Computed values

With r²SCAN+rVV10 shifted to the HSE06 gap, we obtain for Cs2CaAg2(SCN)6·2H2O (P21/c) a n_∞ of 1.84, an ε_∞ of 3.38, an index of refraction n for 589 nm light of 1.89, a static electronic birefringence of 0.251, an optical birefringence at 589 nm of 0.280 and an Abbe's number of 23.

Calculations on LuOBr (R-3m) with r²SCAN+rVV10 shifted to the HSE06 gap yield a n_∞ of 1.98, an ε_∞ of 3.93, an index of refraction n for 589 nm light of 2.02, a static electronic birefringence of 0.000, an optical birefringence at 589 nm of 0.001 and an Abbe's number of 40.

With r²SCAN+rVV10 shifted to the HSE06 gap, we obtain for orthorhombic Rb₂LiAsS₄ (Fddd) a n_∞ of 1.95, an ε_∞ of 3.80, an index of refraction n for 589 nm light of 2.01, a static electronic birefringence of 0.026, an optical birefringence at 589 nm of 0.029 and an Abbe's number of 19.

Calculations on monoclinic Rb₂Ag₂SiS₄ (C2/c) with r²SCAN+rVV10 shifted to the HSE06 gap yield a n_∞ of 2.11, an ε_∞ of 4.46, an index of refraction n for 589 nm light of 2.19, a static electronic birefringence of 0.109, an optical birefringence at 589 nm of 0.130 and an Abbe's number of 19.

Calculations on triclinic Mn₃Sn(PO₄)₆ (P1) with r²SCAN+U shifted to the HSE06 gap yield a n_∞ of 2.85, an ε_∞ of 8.14, an index of refraction n for 589 nm light of 2.13, a static electronic birefringence of 0.592, an optical birefringence at 589 nm of 1.044 and an energy at which direct absorption first reaches 1 per micrometre of 0.79 eV.

Calculations on monoclinic YAgW₂O₈ (P2/c) with r²SCAN shifted to the HSE06 gap yield a n_∞ of 2.20, an ε_∞ of 4.82, an index of refraction n for 589 nm light of 2.28, a static electronic birefringence of 0.162, an optical birefringence at 589 nm of 0.191 and an Abbe's number of 19.

Calculations on hexagonal CdSe (cadmium selenide) (P6₃mc) with r²SCAN+rVV10 shifted to the HSE06 gap yield a n_∞ of 2.48, an ε_∞ of 6.13, an index of refraction n for 589 nm light of 2.67, a static electronic birefringence of 0.003, an optical birefringence at 589 nm of 0.013 and an energy at which direct absorption first reaches 1 per micrometre of 1.58 eV. As measured, CdSe (wurtzite, P63mc) has a refractive index of 2.55 (at 860 nm), an electronic permittivity of 6.1 (directional average) and a size of the birefringence of 0.019 (single crystal).

With r²SCAN+rVV10 shifted to the HSE06 gap, we obtain for rhombohedral LuI₃ (lutetium iodide) (R-3) a n_∞ of 2.11, an ε_∞ of 4.44, an index of refraction n for 589 nm light of 2.19, a static electronic birefringence of 0.032, an optical birefringence at 589 nm of 0.041 and an Abbe's number of 18.

With r²SCAN shifted to the HSE06 gap, we obtain for triclinic Li₂PaMoO₆ (P-1) a n_∞ of 2.36, an ε_∞ of 5.55, an index of refraction n for 589 nm light of 1.88, a static electronic birefringence of 0.271, an optical birefringence at 589 nm of 0.230 and an energy at which direct absorption first reaches 1 per micrometre of 1.64 eV.

Calculations on RbLaSiSe4 (P21/m) with r²SCAN+rVV10 shifted to the HSE06 gap yield a n_∞ of 2.31, an ε_∞ of 5.36, an index of refraction n for 589 nm light of 2.45, a static electronic birefringence of 0.091, an optical birefringence at 589 nm of 0.122 and an Abbe's number of 13.

With r²SCAN shifted to the HSE06 gap, we obtain for TlMgRuF6 (Cm) a n_∞ of 1.66, an ε_∞ of 2.75, an index of refraction n for 589 nm light of 1.71, a static electronic birefringence of 0.139, an optical birefringence at 589 nm of 0.213 and an energy at which direct absorption first reaches 1 per micrometre of 2.68 eV.

Calculations on sillenite-type Bi₁₂GeO₂₀ with r²SCAN shifted to the HSE06 gap + SOC yield a n_∞ of 2.37, an ε_∞ of 5.63, an index of refraction n for 589 nm light of 2.49, an Abbe's number of 15, an energy at which direct absorption first reaches 1 per micrometre of 3.54 eV and a calculated E_onset − E_g of 0.24 eV. As measured, Bi12GeO20 (I23) has a refractive index of 2.54 (single crystal, at 660 nm).